According to harmonic transition-state theory on optB88-vdW//rev-vdW-DF2, MoBr4* → MoBr3* + Br* on Mo(110) precovered with 10.7 O/nm² (1.12 nm² cell) (remark: the same calculation in rev-vdW-DF2 missed its lab check on clean surfaces' barriers; a bond is so stretched that an adsorbate may be little more than its pieces; the layer rearranges into a higher form than its reference, and a lower one may exist; it may split as it lands; the layer has a lower arrangement that the search missed; may be too fast, as any rise to the separated fragments isn't counted) has a log10(k_1/s⁻¹), forward step, T = 200 °C of 12.2, a log10(k_1/s⁻¹), forward step, T = 300 °C of 12.3 and a log10(k_1/s⁻¹), forward step, T = 400 °C of 12.4.

At the harmonic transition-state theory on RPBE//rev-vdW-DF2 level, SiH3Cl* dissociation to SiH2Cl* + H* over Si-precovered, Si-terminated tetragonal WSi2(112) (9.6 adatoms/nm²) (1.24 nm² cell) (remark: the surface itself rearranges; the reactant is unbound in this method, so this means little) shows a log10(k_1/s⁻¹), forward step, T = 200 °C of 8.7, a log10(k_1/s⁻¹), forward step, T = 300 °C of 9.2 and a log10(k_1/s⁻¹), forward step, T = 400 °C of 9.6.

According to harmonic transition-state theory on r²SCAN+rVV10//rev-vdW-DF2, the reaction TiI4* + Al* → TiI3* + AlI* on Al-terminated γ-TiAl(110) precovered with 17.5 Al per nm² (1.37 nm² cell) (remark: the same calculation in rev-vdW-DF2 missed its lab check on clean surfaces' barriers; the energy of spin polarization is rev-vdW-DF2's; an adsorbed state may be short-lived; it may split as it lands; the slab's lower magnetic state isn't used; may be too fast, as any rise to the separated fragments isn't counted) has a log10 of the site-normalized forward rate constant in s⁻¹ at unit coverages, 200 °C of 10.2, a log10 of the site-normalized forward rate constant in s⁻¹ at unit coverages, 300 °C of 10.6 and a log10 of the site-normalized forward rate constant in s⁻¹ at unit coverages, 400 °C of 10.9.

At the harmonic transition-state theory on rev-vdW-DF2 level, dissociation of adsorbed cyclo[CCHCH(O)CHCH] into cyclo[CCCHCH(O)CH]* and H* on Ir(100) (remark: this method missed its lab check on barriers) shows a log10(k_1/s⁻¹), forward step, T = 200 °C of 9.1, a log10(k_1/s⁻¹), forward step, T = 300 °C of 9.9, a log10(k_1/s⁻¹), forward step, T = 400 °C of 10.4 and a log10 of the reverse reaction rate per site in s⁻¹ at unit coverages and 300 °C of 8.0.

At the harmonic transition-state theory on optB88-vdW//rev-vdW-DF2 level, the surface reaction NH2(a) → NH(a) + H(a) on the Si termination of HfSi(210) (unit cell axes b < c < a) (remark: the same calculation in rev-vdW-DF2 missed its lab check on barriers) shows a log10(k_1/s⁻¹), forward step, T = 200 °C of 3.5, a log10(k_1/s⁻¹), forward step, T = 300 °C of 5.1, a log10(k_1/s⁻¹), forward step, T = 400 °C of 6.3 and a log10 of the reverse reaction rate per site in s⁻¹ at unit coverages and 300 °C of -0.2.

At the harmonic transition-state theory on r²SCAN+rVV10//rev-vdW-DF2 level, bond scission in adsorbed CH3C(CH3)NC(CH2)NCH(CH2)CH2 yielding CH3C(CH2)NC(CH2)NCH(CH2)CH2* + H* on the Ni/Si termination of NiSi(010) (Miller indices for b < a < c) (remark: the same calculation in rev-vdW-DF2 missed its lab check on barriers) shows a log10(k_1/s⁻¹), forward step, T = 200 °C of 8.1, a log10(k_1/s⁻¹), forward step, T = 300 °C of 9.1, a log10(k_1/s⁻¹), forward step, T = 400 °C of 9.9 and a log10 of the reverse reaction rate per site in s⁻¹ at unit coverages and 300 °C of 0.2.

According to harmonic transition-state theory on RPBE//rev-vdW-DF2, the reaction HfH(cyclo[CCHCHCHCH])(Cp)* → HfH(Cp)* + cyclo[CCHCHCHCH]* on Hf/N-terminated HfN(100) (remark: the saddle has no imaginary mode on a rigid slab) has a log10(k_1/s⁻¹), forward step, T = 200 °C of -4.8, a log10(k_1/s⁻¹), forward step, T = 300 °C of -1.7, a log10(k_1/s⁻¹), forward step, T = 400 °C of 0.6 and a log10 of the reverse reaction rate per site in s⁻¹ at unit coverages and 300 °C of 6.5.

According to harmonic transition-state theory on optB88-vdW//rev-vdW-DF2, CoF2(ads) → CoF(ads) + F(ads) on CoSi2(110) with mixed Co/Si termination (remark: the same calculation in rev-vdW-DF2 missed its lab check on barriers) has a log10(k_1/s⁻¹), forward step, T = 200 °C of 8.0, a log10(k_1/s⁻¹), forward step, T = 300 °C of 9.0, a log10(k_1/s⁻¹), forward step, T = 400 °C of 9.7 and a log10 of the reverse reaction rate per site in s⁻¹ at unit coverages and 300 °C of -0.1.